Calculated properties

Within r²SCAN, intermetallic BaMgPtZn2 (space group Imm2) is found to have an imaginary part of the interband dielectric function at 3 eV of 9.0 and an imaginary part of the interband dielectric function at 5 eV of 3.3.

BaPdAuSb2 (space group P21/m) was studied in r²SCAN+rVV10, where its imaginary part of the interband dielectric function at 0.5 eV equals 78, its imaginary part of the interband dielectric function at 0.75 eV equals 48, its imaginary part of the interband dielectric function at 1 eV equals 25, its imaginary part of the interband dielectric function at 1.25 eV equals 16, its imaginary part of the interband dielectric function at 1.5 eV equals 11 and its imaginary part of the interband dielectric function at 2 eV equals 11.

intermetallic Ca2Ag (space group P-62m) was studied in r²SCAN, where its imaginary part of the interband dielectric function at 0.5 eV equals 51, its imaginary part of the interband dielectric function at 0.75 eV equals 47, its imaginary part of the interband dielectric function at 1 eV equals 37, its imaginary part of the interband dielectric function at 1.25 eV equals 23, its imaginary part of the interband dielectric function at 1.5 eV equals 14 and its imaginary part of the interband dielectric function at 2 eV equals 6.8.

Within r²SCAN, intermetallic YMgCuIn (space group F-43m) is found to have an imaginary part of the interband dielectric function at 3 eV of 19 and an imaginary part of the interband dielectric function at 5 eV of 7.5.